DFT results

1. Cd2ScGe (space group P4/mmm), on the lattice of Mg2ScGe: HSE06 calculated band-gap energy 0.00 eV
2. Rb2TeF4Br2 (space group I4/mmm): r2SCAN theoretical density 3.559 g/cm3, mean nearest-neighbor separation 2.387 Å, length of lattice vector a 7.326 Å, c 9.290 Å, ⟨d⟩ from the Te site to its 4 NNs 2.063 Å